r²SCAN-D4/SMD//B3LYP-D4 gives aqueous-phase rupture of the Si–O linkage by HF in gallium silicate modeled as the cluster Si(OH)3-OGa(OH)2(H2O) (3 further explicit waters, etchant at 1 mol/L, associative path) (remark: this method missed its lab check; includes the metal's uptake of water; the metal may hold too few waters; forms with a further bridge, which can be much lower, were left out) a Gibbs free energy change from the separated reactants to the product complex at 25 °C of -21.1 kJ/mol. PBE0-D3(BJ)/SMD//B3LYP-D4 predicts that Si–N bond cleavage by aqueous OH⁻ in the silicon nitride cluster model Si(NH2)2F-NHSiH3 (2 further explicit waters, etchant at 1 mol/L, associative path) (remark: this method missed its lab check) has a Gibbs free energy change from the separated reactants to the product complex at 25 °C of -33.6 kJ/mol. LC-ωPBE-D3(BJ)/SMD//B3LYP-D4 predicts that peracetic acid-mediated oxidation of the Si–H bond of Si(GeH3)2(OH)-H (a molecular model of SiGe) in water (3 further explicit waters, etchant at 1 mol/L, multistep oxidation) (remark: this method missed its lab check) has a Gibbs free energy change from the separated reactants to the product complex at 25 °C of -428.4 kJ/mol. ωB97M-V/SMD//B3LYP-D4 gives the aqueous cleavage of the Si-O bond of Si(OH)2F-OSiH3 (a cluster model of SiO2) by acid hydrolysis with H3O⁺ (6 further explicit waters, etchant at 1 mol/L, associative path) (remark: this method missed its lab check; probably too high, as the hydronium must stay beside the bond) a Gibbs free energy change from the separated reactants to the product complex at 25 °C of 37.3 kJ/mol.